Calculated properties

According to r2SCAN, diffusion of interstitial Ag in diamond (carbon) (path: the lowest for long-range travel, charge +1) (remark: this method missed its lab check) has a migration volume (positive if pressure raises the barrier) of 0.1 Å^3, a slope of migration energy vs. tensile biaxial strain in the (001) plane of -4 meV/%, a lower limit over orientations of the slope of hopping barrier versus tensile strain, uniaxial loading along [110] of -355 meV/% and a (∂Em/∂ε)_max over orientations, uniaxial stress along [110], tension positive of 352 meV/%.
At the PBEsol level, migration of the Al(Si)–V(Si) pair in Si (elemental silicon) (path: the lowest for long-range travel, charge 0) (remark: the same calculation in r2SCAN missed its lab check) shows a migration volume (positive if pressure raises the barrier) of 2.5 Å^3, a biaxial strain sensitivity of the activation energy for migration, (001) plane, tension positive, signed minimum over orientations of -44 meV/%, a maximum ∂Em/∂ε_biax over orientations, (001) plane, tensile strain positive of 34 meV/%, a lower limit over orientations of the slope of hopping barrier versus tensile strain, uniaxial loading along [110] of -69 meV/% and a (∂Em/∂ε)_max over orientations, uniaxial stress along [110], tension positive of 32 meV/%.
At the PBEsol level, diffusion of interstitial C in HfZrO4 (hafnium zirconate) (No. 7) (an ordered alloy, path: the lowest for long-range travel along one line, charge -2) (remark: a rival form or path lies close; not checked against measurements) shows a migration volume (positive if pressure raises the barrier) of -2.6 Å^3, a slope of migration energy vs. tensile biaxial strain in the (001) plane of -36 meV/% and a strain sensitivity of the diffusion (migration) barrier, ∂Em/∂ε, uniaxial stress along [100], tension positive of -24 meV/%.
According to HSE06, diffusion of interstitial Na in ZnO (zinc(II) oxide) (path: the lowest for long-range travel within one plane, charge +1) (remark: a rival form or path lies close; not checked against measurements) has a migration volume (positive if pressure raises the barrier) of 5.5 Å^3, a slope of migration energy vs. tensile biaxial strain in the (001) plane of 76 meV/%, a lower limit over orientations of the slope of hopping barrier versus tensile strain, uniaxial loading along [100] of 21 meV/% and a (∂Em/∂ε)_max over orientations, uniaxial stress along [100], tension positive of 22 meV/%.